Computed values

## O_3≡Si• defect near the SiO₂/Si(001) interface (model 4), 3.3 Å into the amorphous SiO2 from interface 1, total charge +1, reaction: Si-H + H on an anion → bare Si + H2
HISS results
remark: one path at one site in one model; the same calculation in HSE06 missed its lab check
E(initial) w.r.t. isolated neutral DB + gas-phase H₂ + hole at E_VBM(Si): -1.67 eV
transition-state energy relative to the isolated neutral dangling bond, gas-phase H₂ and a hole at the Si valence-band maximum: -0.53 eV
energy of the reaction end point, taking the isolated charge-neutral dangling bond plus H₂(g) plus a hole at the silicon VBM as zero: -0.84 eV